## MgCd3F8 (Immm)
optB86b-vdW results
remark: doubtful: it includes the strain energy of another functional's geometry
mixing energy relative to MgF₂ and CdF₂ in the P42/mnm structure: 16.71 meV atom⁻¹